When C on O's site with added H near the interface of amorphous Al2O3 on β-Ga2O3(-201) (3.4 Å from interface 1 on the β-Ga2O3 side) is calculated with r²SCAN (remark: one site in one model; includes a wider rearrangement of the stack; an unsure charge correction; its depth differs with its charge; not checked against measurements), the binding energy (positive if bound) relative to interstitial H 4.3 Å into the β-Ga2O3 (Fermi level at mid-gap of β-Ga2O3) is -0.29 eV.